DFT-HSE06 predicts that an O vacancy with added N near the interface of amorphous Al2O3 on amorphous InGaZnO4 (6.4 Å into the amorphous InGaZnO4 from interface 1) (remark: one site in one model) has a net spin moment (charge state +2) of 1 μB, a length of the N atom's shortest bond, to O (charge state +2) of 1.32 Å, an intrinsic atomic orbital (IAO) charge of the N atom (charge state +2) of -0.51 e and a largest Hirshfeld spin of one atom, on N (charge state +2) of 0.60 μB.
DFT-HSE06 gives O-deficient site (V_O) with 2 F added, close to the a-HfO₂/a-In₂O₃ interface (6.5 Å into the a-In₂O₃ from interface 1) (remark: one site in one model) a net spin moment (charge state 0) of 0.00 μB.
DFT-HSE06 gives a C dangling bond (backed by three Si, a C adatom over a second-layer C) near the interface of SiO2 on the polar faces of 4H-SiC (0.4 Å into the amorphous SiO2 from interface 1, the Si face, (0001), of 4H-SiC against SiO2) (remark: one site in one model) a net spin moment (charge state -1) of 0.00 μB, a length of the C atom's shortest bond, to Si (charge state -1) of 2.019 Å and an intrinsic atomic orbital (IAO) charge of the C atom (charge state -1) of -0.96 e.
DFT-HSE06 predicts that a Si dangling bond (backed by two Si and one O) with P in place of the Si near the interface of SiO2 on Si(001) (located in Si, interface 1 at a distance of 1.3 Å) (remark: one site in one model) has a net spin moment (charge state 0) of 0.00 μB, a length of the P atom's shortest bond, to O (charge state 0) of 1.636 Å and an intrinsic atomic orbital (IAO) charge of the P atom (charge state 0) of 0.36 e.